| Formula | Space group | Functional | Remark | Result |
|---|---|---|---|---|
| LiMn2IO6 | R3 | r²SCAN | - | volume 11 Å³ per atom |
| MgV2O6 | C2/m | PBE0-1/3 | doubtful: a label or description may not fit the structure that was computed | calculated band gap 5.7 eV |